Simulation summary

Calculations on self-trapped holes (a peroxide at charge +2) in amorphous Ga-Zn oxide (Ga:Zn = 2:1) (on atoms within a few Å of an O site at the top of the valence band, originally bonded to Ga at 1.82 Å, Zn at 1.90 Å, Zn at 1.94 Å) with DD-PBE0 (remark: a learned potential made the glass; not checked against measurements, and a related check on crystals missed; one site in one model) yield a (2+/0) charge transition level below the CBM of 2.84 eV and a (2+/0) charge transition level above the VBM of 1.78 eV.
Calculations on O interstitial in amorphous In-Ga-Zn-O (In:Ga:Zn = 4:1:1) (at a site where it rests at charge 0 as a peroxide ion, with O bonded to In at 2.12 Å, In at 2.29 Å, and O bonded to Ga at 2.07 Å, In at 2.17 Å, In at 2.49 Å) with DD-PBE0 (remark: a learned potential made the glass; not checked against measurements, and a related check on crystals missed; a single hole may be bound too weakly; one site in one model) yield a (0/-) charge transition level below the CBM of 0.88 eV and an acceptor ionization energy (0/-) of 2.10 eV.
With dielectric-dependent range-separated hybrid r2SCAN, we obtain for W_N defect in a freestanding h-BN monolayer (remark: the conduction band edge is a weakly bound state; such values missed their lab check) a donor ionization energy (+/0) of 5.86 eV and a (0/-) charge transition level below the CBM of 2.35 eV.
With r2SCAN, we obtain for N on O's site in amorphous InGaZnO4 of low density (5.24 g/cm³) (at an O site originally bonded to Ga at 1.81 Å, Ga at 1.86 Å, Zn at 2.00 Å) (remark: a learned potential made the glass; not checked against measurements, and a related check on crystals missed; a single hole may be bound too weakly; one site in one model; includes a lasting rearrangement of the glass) a donor ionization energy (+/0) of 1.40 eV and a (+/0) charge transition level above the VBM of 0.06 eV.
Calculations on H interstitial in amorphous In-Ga-Zn-O (In:Ga:Zn = 1:4:1) (mean over sites) with HSE06 (remark: a learned potential made the glass; not checked against measurements; the RPA puts such levels lower in energy; some of its traps are shallow in r2SCAN, and may ionise in a larger cell) yield a (+/-) charge transition level below the CBM of -0.34 eV and an EC − ε(+1/-1) after any downhill hop in each charge state of -0.36 eV.
Calculations on H_O in a-InGaO (In:Ga = 1:2) (mean over 4 sites with 2 In + 1 Ga around the site) with HSE06 (remark: a learned potential made the glass; not checked against measurements; the RPA puts such levels lower in energy; some of its traps are shallow in r2SCAN, and may ionise in a larger cell) yield a (+/-) charge transition level below the CBM of -0.37 eV and an EC − ε(+1/-1) after any downhill hop in each charge state of -0.49 eV.
With r2SCAN, we obtain for oxygen vacancy in amorphous In–Ga–O (In:Ga = 1:1) (mean over sites) (remark: a learned potential made the glass; not checked against measurements; the RPA puts such levels lower in energy; some of its traps are shallow in r2SCAN, and may ionise in a larger cell) a (2+/0) charge transition level below the CBM of -0.43 eV, an EC − ε(+2/0) after any downhill hop in each charge state of -0.49 eV and a thermodynamic +2/0 transition level measured down from the CBM, both charges on a single site of -0.16 eV.
With DD-PBE0, we obtain for interstitial O in amorphous Ga-Zn oxide (Ga:Zn = 1:1) (at a site where it rests at charge 0 as a peroxide ion, with O bonded to Zn at 2.10 Å, Ga at 2.25 Å, Ga at 2.27 Å, Zn at 2.34 Å, and O bonded to Zn at 1.98 Å, Zn at 2.06 Å, Zn at 2.06 Å) (remark: a learned potential made the glass; not checked against measurements, and a related check on crystals missed; one site in one model) a (0/2-) charge transition level below the CBM of 2.07 eV and a (0/2-) charge transition level above the VBM of 2.16 eV.